First-principles data

When Ti₂WMoC₄ in C2/m is calculated with PET-MAD-S 1.6 (machine-learned potential), the bulk modulus B is 261 GPa. We ran MACE-MPA-0 (machine-learned potential) on ScAlO3 in R3 (R3 order with 62% unlike pairs) and found that its bulk modulus B is 192 GPa. As measured, ScAlO3 (orthorhombic perovskite, Pnma) has a bulk modulus of 232 GPa (298 K). We ran r2SCAN meta-GGA on ScRu in Pm3̄m (in the unit cell of ScPt) and found that its bulk modulus B is 107 GPa. When Hg₆SSe₂Te₃ in P3m1 is calculated with PET-OMat-S (machine-learned potential), the bulk modulus B is 36 GPa.